DFT results

compound	space group	system	method	remark	result
Sr2CdWO6	P21/c	-	GW (G₀W₀@r2SCAN)	-	calculated band gap 5.1 eV
La3PtIn5	P-62m	pair: In Pt	PET-MAD, in a cluster expansion on structures that the potential relaxed and DFT didn't	not scaled to DFT	ordering energy by a learned potential's cluster expansion, scaled to DFT 77 meV per atom
CsHfIO<sub>6</sub>	Imma, #74	-	HSE06	-	calculated band gap 2.7 eV
half-Heusler TaCoSb	-	-	r2SCAN	-	calculated band gap 0.0 eV